vanadium dioxyfluoride (VO2F) (Cc, monoclinic) by derived from perturbation theory for the dielectric response (r²SCAN) → largest principal refractive index 2.57, largest principal Born charge of V 7.96 e
MoO3·H2O (P1) by r²SCAN+rVV10 → calculated least direct gap 3.53 eV
PdCuAl2 (Fm-3m) by r²SCANh → calculated band gap 0.00 eV
Nb2FeB2 (P4/mbm) by r2SCAN → magnetic moment 0.00 μB/atom
orthorhombic molybdenum nickel boride by PBEsol, Reuss's bound at 300 K → Reuss bulk modulus at 300 K by PBEsol 308.6 GPa
TlSe-type GaInTe2, compare: elements by PBEsol → volume in PBEsol 28.46 Å³ per atom, formation energy in PBEsol -0.265 eV per atom
Pt2PdS6 (P2_1/c, monoclinic) by HSE06 → volume 22.8 Å³/atom
Ga5Cu3 (I4/mcm, tetragonal) by r2SCAN → magnetic moment 0.00 μB/atom
LiGe2As3 (Cc) by r²SCAN with spin-orbit coupling → spin splitting at the valence edge in r2SCAN 20 meV, Rashba coefficient of the valence edge in r2SCAN 0.43 eV Å, share of the valence edge's spins on one axis in r2SCAN 89 %, overall share of the valence edge's spins on one axis in r2SCAN 88 %, spin splitting at the conduction edge in r2SCAN 7 meV
Ag3SbPo4 (I-42m, tetragonal) by r2SCAN → density 7.32 g/cm³, cohesive energy 2.40 eV/atom, states at Fermi level 0.216 per eV per atom
TcMg2LiN4 (Cmc2_1, orthorhombic) by r2SCAN → density 3.50 g/cm³, energy above competing phases 11 meV/atom, cohesive energy 4.49 eV/atom
Mg6SbAsN2 (P4/mmm, tetragonal) by r2SCAN → electron effective mass 0.27 m_e
radium carbonate (RaCO3) (Pmmn, orthorhombic) by HSE06 → calculated band gap 6.60 eV
zinc gallium selenide (ZnGa2Se4) (P-42m, tetragonal) by r²SCAN+rVV10 → hole mass in the heaviest direction 0.98 mₑ, density-of-states mass of the holes 2.93 mₑ, holes' distance to the next band at their edge 0.32 eV, holes' least distance to the next band, among the states near their edge 0.00 eV
hafnium carbodiimide (Hf(CN2)2) (P2/m, monoclinic) by r²SCAN+D4 → formation energy -0.54 eV/atom
FeTlSe2 (C2/m, monoclinic) by HSE06 → calculated least direct gap 1.92 eV